Calculated properties

AlTa2ZrC4 [P1] / N12 / formation energy: -0.43 eV/atom
La2NiCuO6 [R-3], (11-20) surface, 10.9 Å film / r2SCAN / surface formation energy: 1.18 J/m2
VGa3O7 [R3m], Ti_Ga center, 1 in 9 / r2SCAN / unit cell dimension a: 8.093 Å / lattice parameter c: 6.955 Å / mean dopant–neighbour distance over the 5 closest atoms: 1.938 Å / volumetric strain based on volume per atom: 0.505 %
NiPt2Cr [P4/mmm], Mn_Cr center, 1 in 8 / GAM / electronic density of states near the Fermi level (within about 0.4 eV): 1.288 states/eV per atom / spin polarization near E_F: 26.37 % / net μ_spin per cell: 29.89 μ_B / maximum local spin moment: 3.880 μ_B